First-principles data

Ba2ZnO3 (Immm) was studied in evGW0@r2SCAN, where its theoretical smallest direct gap equals 3.649 eV. Within TPSSh, rubidium sodium indium iodide (Rb$_{2}$NaInI$_{4}$) (P2/m) is found to have a theoretical smallest direct gap of 3.605 eV.